DFT results

When Cd₃ZnSi₄As₈ (C2, #5) is calculated with MS1 (remark: doubtful: it includes the strain energy of another functional's geometry), the alloy formation enthalpy from the I-42d parent compounds ZnSiAs₂ and CdSiAs₂ is 8.752 meV atom⁻¹.